formula & space group & functional & heat of formation [eV atom⁻¹] \\
\hline
YScCS & R3m & r2SCAN & -1.57 \\
ZnHg$_4$SSe$_4$ & Imm2 & LDA & -0.32 \\